Computed values

## C32H34N2O2S2 [P-1], at 4.5 GPa
HSE06+D3(BJ) results
remark: doubtful
hole effective mass mh* harmonically averaged over directions: 4.742 m0

## RbAgC2 [P42/mmc], on the lattice of CsAgC2
r2SCAN results
remark: doubtful
hole effective mass mh* harmonically averaged over directions: 1.204 m0